1. monoclinic HfO2(001) between TaN(001) electrodes, model's only Ta atom bonded to five N, one Hf and one Ta in the electrode in a stack: PBEsol on r²SCAN geometries (remark: atoms' shifts narrowly missed their lab check; one small model of the interface; the stack has a lower, rebuilt form) initial-state Ta 4f binding energy minus its mean value inside the electrode -0.17 eV